Computed values

1. Y₉HgTaWMo₄O₃₂ (P2): PBEsol mass density 6.30 g/cm3, decomposition energy (negative if stable) 31 meV per atom
2. CaV4O11 (Cmcm): r2SCAN mass density 3.00 g/cm3, decomposition energy (negative if stable) 18 meV per atom, cohesion energy 5.90 eV/atom